At the optB88-vdW level, CH4N2Te in P2_1/c, monoclinic shows a theoretical min. direct gap of 3.203 eV.